Computed values

CsCl-type FeSi by HSE03 (remark: doubtful: the average over energy may be far from the value at the Fermi level itself, and can even change the other way) → density of states within about 0.2 eV of the Fermi level 0.051 states/eV per atom
HfS₂SnTe₂ [P3m1] by vdW-DF → density of states within about 0.2 eV of the Fermi level 0.466 states/eV per atom
Ti-W-Ir compound TiW₂Ir [P4₂/mmc], at the lattice parameters of TiV₂Ir by r²SCAN → density of states within about 0.2 eV of the Fermi level 0.822 states/eV per atom
ScPdSi [P-62m] by LDA → density of states within about 0.2 eV of the Fermi level 0.576 states/eV per atom